At the DFT-PBEsol level, YZrSbO6 (P312) shows a lowest optical phonon at the zone centre (negative if imaginary) of 86.58 cm⁻¹.
According to DFT-HSE06, Cu2ZnSiSe2Te2 (C2) has a formation energy of -0.4 eV per atom.